First-principles data

When Me-amd* + SiH₂* formation from SiH₂N(C(CH₃)(NCH₃))(CH₃)* on a (101̄1)-oriented Ru surface (Me-amd: N,N'-dimethylacetamidinate) is calculated with harmonic transition-state theory on r2SCAN+rVV10//rev-vdW-DF2 (remark: the same calculation in rev-vdW-DF2 missed its lab check on barriers), the log₁₀ of the forward rate constant k_f (s⁻¹) at 200 °C is 7.6, the log₁₀ of the forward rate constant k_f (s⁻¹) at 300 °C is 8.6, the log₁₀ of the forward rate constant k_f (s⁻¹) at 400 °C is 9.3 and the base-10 logarithm of the per-site reverse rate constant in s⁻¹ at 300 °C and unit coverages is 2.1.
We ran harmonic transition-state theory on optB88-vdW//rev-vdW-DF2 on conversion of surface-bound cyclo[CCCH(O)CHCHCH] to cyclo[CCCCH(O)CHCH] by O adatoms, with OH* as co-product, on Mo(321) (remark: the same calculation in rev-vdW-DF2 missed its lab check on barriers) and found that its log10 of the forward reaction rate per site in s⁻¹ at unit coverages and 200 °C is -6.5, its log10 of the forward reaction rate per site in s⁻¹ at unit coverages and 300 °C is -3.1, its log10 of the forward reaction rate per site in s⁻¹ at unit coverages and 400 °C is -0.7 and its base-10 logarithm of the per-site reverse rate constant in s⁻¹ at 300 °C and unit coverages is 3.7.